Computed values

HISS predicts that the AgGaMgPt(110) surface in F-43m, cubic (11.1 Å thick layer) has an average DOS within approximately ±0.2 eV of the Fermi level of 0.260 states/eV per atom.

HSE06 gives the (010) surface of Cu2Ni3Sn2 in Cm (3.9 Å film) an average DOS within approximately ±0.2 eV of the Fermi level of 0.530 states/eV per atom.

PBEsol predicts that the C<sub>2</sub>TiV<sub>2</sub>(11-20) surface in R-3m, rhombohedral (8.8 Å thick layer) has an average DOS within approximately ±0.2 eV of the Fermi level of 0.605 states/eV per atom.

HSE06 predicts that the (100) surface of ZrCuGeAs in P4/nmm (5.5 Å film) has an average DOS within approximately ±0.2 eV of the Fermi level of 0.532 states/eV per atom.

TM predicts that KS<sub>2</sub>Ti in R3m, rhombohedral has an average DOS within approximately ±0.2 eV of the Fermi level of 0.745 states/eV per atom and an average band velocity magnitude at E<sub>F</sub> of 2.644 10⁵ m/s.

r²SCAN+SOC predicts that La<sub>3</sub>P<sub>2</sub>S in P-3m1, trigonal has an average DOS within approximately ±0.2 eV of the Fermi level of 0.299 states/eV per atom.

HISS+SOC gives the BiGaSr(100) surface in Pnma, orthorhombic (12.5 Å thick layer) an average DOS within approximately ±0.2 eV of the Fermi level of 0.278 states/eV per atom.

PBEsol predicts that the ordered Cd<sub>0.8</sub>Hg<sub>0.2</sub>O(100) surface in C2/m, monoclinic (19.3 Å thick layer) has an average DOS within approximately ±0.2 eV of the Fermi level of 0.089 states/eV per atom.

r²SCAN+SOC gives a nanosheet of ordered ZrSe<sub>0.5</sub>Te<sub>1.5</sub> in P-3m1, trigonal (3 monolayers) an average DOS within approximately ±0.2 eV of the Fermi level of 0.154 states/eV per atom.

PBEsol+D3(BJ) predicts that the (110) surface of InGa2Sb3 in C2221 (12.0 Å film) has an average DOS within approximately ±0.2 eV of the Fermi level of 0.411 states/eV per atom.

PBEsol predicts that the LaMg<sub>8</sub>(110) surface in I4/mmm, tetragonal (20.3 Å thick layer) has an average DOS within approximately ±0.2 eV of the Fermi level of 0.553 states/eV per atom.

vdW-DF-C09 predicts that NbRu<sub>2</sub>Zr in Fm-3m, cubic has an average DOS within approximately ±0.2 eV of the Fermi level of 0.972 states/eV per atom and an average band velocity magnitude at E<sub>F</sub> of 3.501 10⁵ m/s.

HSE06 predicts that the Ge<sub>2</sub>Nb<sub>3</sub>(100) surface in P4/mbm, tetragonal (3.4 Å thick layer) has an average DOS within approximately ±0.2 eV of the Fermi level of 0.648 states/eV per atom.

r²SCAN gives the CoNi<sub>2</sub>Zn(110) surface in P4/mmm, tetragonal (3.6 Å thick layer) an average DOS within approximately ±0.2 eV of the Fermi level of 0.786 states/eV per atom, a near-E<sub>F</sub> spin polarization of -55.88 % and a maximum local spin moment of 2.020 Bohr magnetons.

BEEF-vdW predicts that the (010) surface of Al2Cu in P21/m (7.0 Å film) (remark: doubtful) has an average DOS within approximately ±0.2 eV of the Fermi level of 0.296 states/eV per atom.

PBEsol gives the (010) surface of Cr4Ni in Fmmm (5.8 Å film) (remark: doubtful) an average DOS within approximately ±0.2 eV of the Fermi level of 1.195 states/eV per atom, a near-E<sub>F</sub> spin polarization of 5.41 % and a maximum local spin moment of 1.165 Bohr magnetons.